Simulation summary

Crystal, Space group, System, Theory, Remark, Result
bixbyite Y₂O₃, -, "Al–vacancy complex (Al(Y)–V(O)), charge -1, spin 1/2, on the Y site with 6 O at a mean 2.28 Å, about C1 symmetry", DD-PBE0 on HSE06 geometries, -, net spin on all the Al atoms 0.11 electrons; net spin on all the O atoms 0.27 electrons; net spin on all the Y atoms 0.62 electrons
CF₃* dissociation to CF₂* + F* at the (100) surface of iridium, -, -, harmonic transition-state theory on optB88-vdW//rev-vdW-DF2, the same calculation in rev-vdW-DF2 missed its lab check on barriers, "log10 of the forward rate constant in s⁻¹ (200 °C) 10.0; log10 of the forward rate constant in s⁻¹ (300 °C) 10.4; log10 of the forward rate constant in s⁻¹ (400 °C) 10.8; log10 of the backward rate constant in s⁻¹ (300 °C, per site at unit coverages) 7.1"
gas-phase dissociation TeCl(NEt2) → Te(NEt2) + Cl, -, -, PBE0-D3(BJ)//ωB97X-D3(BJ), not checked against measurements, bond dissociation energy at 0 K 2.75 eV
WSi2, I4/mmm, "free-standing 1.14 nm thick (110) film, 5 atomic layers, with 5.6 O atoms/nm² adsorbed in an ordered layer on the top face", DFT (r2SCAN), -, density of states at the Fermi level (per atom of the conductor) 0.470 states/(eV atom)
VSi₂, "P6₂22, no. 180", interstitial C diffusion, r2SCAN+rVV10 on rescaled r2SCAN geometries, not checked against measurements; reaching this path from the most stable site may cost more; by separate channels that join only at a higher energy, migration barrier for diffusion within the (001) plane (without zero-point energy) 1.19 eV; migration barrier for diffusion within the (001) plane (with zero-point energy from r2SCAN) 1.18 eV
"Cl-adsorbed GaAs(110) (θ = 11.8 Cl/nm², initially adsorbate-free surface)", -, "removal of one surface atom as GaCl3(g), 1.35 nm² cell", r2SCAN+rVV10, "not checked against measurements; a rebuilt layer, which a real surface needn't reach; an upper bound", "removal energy (at the easiest site found, with any ligands taken from the surface) 0.99 eV"
"InGaZnO₄ (amorphous, quench rate = 3 K/ps)", -, "O atom (bonded to 2 In and 2 Zn; to 2 In and 1 Zn without the defect; 2.98 Å from the defect) at an O vacancy with one H 3.7 Å away (charge -1; as H on metal; the missing O was bonded to 1 In, 1 Ga and 2 Zn; the metals nearest to the vacant site are Ga at 1.2 Å, Ga at 1.7 Å, Ga at 2.8 Å, Zn at 3.0 Å and In at 3.3 Å)", LAK on r2SCAN geometries, "such values missed their lab check; a learned potential made the glass; it may ionize in a larger cell; metals trap two of the electrons, and in HSE06 such forms are almost never as stable as charge +1", quadrupole coupling C_Q of ¹⁷O 2.53 MHz
"Sc/h-BN free-standing monolayer with a pentagon-heptagon grain boundary, tilt angle 21.8°, homoelemental N-N bonds (one Sc atom)", -, "where it lands from above, in a periodic sheet of 96 atoms", r2SCAN+rVV10, "the cell has a second, opposite boundary", highest filled level relative to the vacuum (on the atom's side) -3.10 eV; lowest empty level relative to the vacuum (on the atom's side) -2.15 eV